compound  space group  functional  long-wave birefringence by independent particles  long-wave refractive index by independent particles  measured
Ca3AsCl3  Pm-3m  r²SCAN with independent particles and HSE06's gap, at long wavelengths  0.000  2.02  -
InGa2Se3  Cmcm  r²SCAN+rVV10 with independent particles and HSE06's gap, at long wavelengths  0.008  2.70  -
TlSbO3  R-3  r²SCAN with independent particles and r²SCAN's gap, at long wavelengths  0.011  2.05  -
GeSbTe2Cl  R3m  r²SCAN+rVV10 with independent particles and HSE06's gap, at long wavelengths  0.579  4.36  -
Rb2SBr6  Fm-3m  r²SCAN+rVV10 with independent particles and r²SCAN+rVV10's gap, at long wavelengths  0.000  2.57  -
InSb2S4Cl  C2/m  r²SCAN+rVV10 with independent particles and HSE06's gap, at long wavelengths  0.207  3.05  -
Sn3Mo4Te8Cl6  P312  r²SCAN+rVV10 with independent particles and HSE06's gap, at long wavelengths  0.659  3.07  -
GaTiO3I  R-3  r²SCAN with independent particles and G0W0's gap, at long wavelengths  0.121  1.83  -
SnSO4  Pnma  r²SCAN+rVV10 with independent particles and HSE06's gap, at long wavelengths  0.033  1.86  -
foordite (SnNb2O6)  -  r²SCAN with independent particles and HSE06's gap, at long wavelengths  0.221  2.44  -
LiScCl4  P2/m  r²SCAN+rVV10 with independent particles and HSE06's gap, at long wavelengths  0.088  1.81  -
Cs2Ge2Se5  C2/c  r²SCAN+rVV10 with independent particles and HSE06's gap, at long wavelengths  0.032  2.21  -
BaGeN2  Cmce  r²SCAN with independent particles and HSE06's gap, at long wavelengths  0.019  2.25  -
demicheleite-(I) (BiSI)  Pnma  r²SCAN+rVV10 with independent particles and r²SCAN+rVV10's gap, at long wavelengths  0.417  3.13  -
orthorhombic perovskite KCdF3  -  r²SCAN with independent particles and HSE06's gap, at long wavelengths  0.001  1.48  refractive index = 1.46 (at 589 nm)
AgNbMoO6  Ima2  r²SCAN with independent particles and HSE06's gap, at long wavelengths  0.191  2.14  -